First-principles data

At the B2GP-PLYP-D3(BJ)//ωB97X-D3(BJ) level, the gas-phase dissociation Ti(OMe)3 → Ti(OMe)2 + OCH3 (remark: not checked against measurements) shows a bond dissociation energy at 0 K of 4.64 eV.
According to GGA-PBEsol, perovskite-structured SrTiO₃ ((111) film at +3% biaxial strain, space group Cc, pseudocubic axes a ≤ b ≤ c) (remark: not checked against measurements; the cell is polar, so this may be a frozen ferroelectric's response; omits the quantum motion that keeps real SrTiO3 non-polar) has an ionic polarization from formal charges of 28.2 μC/cm².
At the HSE06 on r²SCAN+rVV10 geometries level, a Pca2_1 HfO₂ (011) slab in vacuum (8 cation layers) (bulk polarization along c, N in place of O on the positive termination and H⁺ bound to the negative one, 1 of each per 37 Å² cell) (remark: not checked against measurements; rough, as the bare film leaves this phase) shows an energy change from the bare film (per pair of charges put on the faces, taking up NH3 and giving off H2O, negative if favorable) of 2.231 eV.
At the r²SCAN with semicore states level, an O atom (bonded to 2 In and 2 Zn at 1.97 to 2.31 Å) in amorphous oxide with a metal composition of In:Ga:Zn = 4:2:3 (quenched structure 4, no defects) (remark: such values missed their lab check; a learned potential made the glass) shows a quadrupole coupling C_Q of ¹⁷O of 2.72 MHz.
At the rev-vdW-DF2 level, NO adlayer on Si-terminated NiSi₂(111) (lateral cell area: 1.15 nm²) (remark: the surface itself rearranges) shows a work function (0.9 per nm²) of 5.10 eV, a mean Bader charge per adsorbate (0.9 per nm²) of -2.13 e, a work function (10.4 per nm²) of 6.03 eV, a mean Bader charge per adsorbate (10.4 per nm²) of -2.04 e, a work function (13.0 per nm²) of 5.67 eV and a mean Bader charge per adsorbate (13.0 per nm²) of -1.74 e.
According to ωB97M-V//ωB97X-D3(BJ), gaseous In(MeCp) (name: (methylcyclopentadienyl)indium) (remark: more diffuse functions might bind the anion more; the ion is at best metastable) has a In 5p share of the extra electron's orbital in the relaxed anion of 91 %, a C 2p share of the extra electron's orbital in the relaxed anion of 5 % and a root-mean-square radius of the extra electron's orbital in the relaxed anion of 3.2 Å.
At the r²SCAN-D4/SMD//B3LYP-D4 with 12 explicit outer waters level, the aqueous half-reaction [Ru(OH)(H2O)5]²⁺ + H⁺ + e⁻ ⇌ [Ru(H2O)6]²⁺ (remark: the method's mean absolute error on like measurements is 0.30 V; a structure keeps a stray imaginary mode) shows a standard reduction potential vs SHE of -0.36 V.
At the RPBE on rescaled r²SCAN geometries level, I bound to a monovacancy in rhodium (Rh) (Fm3̄m) (I coordinated by 12 Rh, vacancy formation energy included, I from HI releasing H₂) (remark: not checked against measurements) shows a solution energy (without zero-point energy) of 2.66 eV and a solution energy (with zero-point energy from r2SCAN) of 2.68 eV.
According to HSE06, a vacancy–H defect pair (V(O)–Hᵢ) in HZO (HfZrO₄) (Pc) (alloy with ordered site occupancies, energetically preferred defect structure taken separately for each charge) (remark: the supercell may bias an open shell's anisotropy; not checked against measurements) has a change in formation energy at a hydrostatic volume change of -1.5% (charge -2, Fermi level at the valence band top) of 47 meV, a change in formation energy at a hydrostatic volume change of +1.5% (charge -2, Fermi level at the valence band top) of -42 meV, a change in formation energy at -2% biaxial strain in the (001) plane (charge -2, Fermi level at the valence band top) of -185 meV, a change in formation energy at -1% strain under uniaxial stress along [100] (charge -2, Fermi level at the valence band top) of -57 meV and a change in formation energy at +1% strain under uniaxial stress along [100] (charge -2, Fermi level at the valence band top) of 51 meV.
According to ωB97M-V//ωB97X-D3(BJ), the gas-phase dissociation AlMe2(hfac)⁻ → AlMe(hfac)⁻ + CH3 (hfac: hexafluoroacetylacetonato) (remark: not checked against measurements; a ground state's spin is unsure) has a dissociation energy at 0 K of 3.48 eV.
At the RPBE at r²SCAN's lattice level, a B–S defect pair (B(Si)–S(O)) in low quartz (silica) (charge 0, C1 symmetry, local vibrational mode: the highest of 4, mainly a stretch of O-B) (remark: its lab check passed, but had no case like this) shows a harmonic wavenumber of 1212 cm-1.
At the r²SCAN+rVV10 level, a C atom (bonded to O and Mo, and to 3 W of the surface; one of 3 alike) of intact adsorbed Mo(CO)6 on pristine tungsten (110) substrate (coverage 0.88 × 10¹⁴ cm⁻²) (remark: at best metastable, as a reacted form is lower) shows a bond length C-O of 1.37 Å, a bond length C-Mo of 2.14 Å, a shortest bond length C-W (to the surface) of 2.14 Å, a longest bond length C-W (to the surface) of 2.35 Å and a height above the adsorbate-free surface's top heavy atom of 1.4 Å.